Task: estimate the r2SCAN meta-GGA result for the (0 0 1) surface plane of tetragonal Ti$_8$C$_2$N$_5$ (No. 92).
Answer: electron work function 3.11 eV

Q: What does r2SCAN meta-GGA give for the (1 0 -1) surface plane of monoclinic SnSi$_9$ (No. 4)?
A: The specific surface energy is 1.29 J/m².

Task: estimate the r2SCAN meta-GGA result for Lu2Ge2O7 (P21).
Answer: magnetic moment per atom 0.00 Bohr magnetons per atom

Task: estimate the r2SCAN meta-GGA result for hexagonal Ta$_2$Hf$_5$CsN$_8$ (No. 187).
Answer: ρ 12.39 g/cm3, energy relative to competing phases 131 meV atom⁻¹, crystal binding energy relative to isolated atoms 6.94 eV per atom and density of states at the Fermi level 0.24 per eV per atom